tetragonal SrNiN (P42/mmc) by DFT-r2SCAN → volume per atom 16.5 Å³ per atom
BiAsS3 (P21/c) by r²SCAN+rVV10 → theoretical density 5.22 g/cm^3, energy relative to competing phases 3 meV per atom
hexagonal YMn3B2 (11-21) surface (P6/mmm) by DFT-r2SCAN → surface energy 2.03 J/m²
triclinic YAgTa2Te6 (P-1) by r²SCAN+rVV10 → energy relative to competing phases 40 meV per atom
tetragonal Zn2Ga3Ge5 (I4/mmm) by DFT-r2SCAN → magnetic moment per atom 0.00 μB per atom
orthorhombic Na2CuCoSe2 (Pmma), double counting: fixed, bands: r2scan, kelvin: 600 by r²SCAN+DMFT at 600 K with a fixed double counting, paramagnetic → paramagnetic DMFT band gap 1.2 eV, largest long-lived local moment of the paramagnet along a single axis from dynamical mean-field theory 1.88 Bohr magnetons, largest single-axis instantaneous local moment from dynamical mean-field theory 1.94 Bohr magnetons
orthorhombic Cs3Au3Bi2 (100) surface (Cmcm) by DFT-r2SCAN → IP 2.11 eV
monoclinic Gd3O4 (C2/m) by DFT-r2SCAN → theoretical density 8.09 g/cm^3, energy relative to competing phases 47 meV per atom, crystal binding energy relative to isolated atoms 6.84 eV/atom